First-principles data

r²SCAN run on amorphous InGaZnO4 of low density (4.75 g/cm³), Ga atom (bonded to 4 O at 1.81 to 1.88 Å), defect-free, quenched sample 8 (remark: such values missed their lab check; a learned potential made the glass) finished: quadrupole coupling C_Q of ⁷¹Ga = 19.1 MHz, field-gradient asymmetry η = 0.33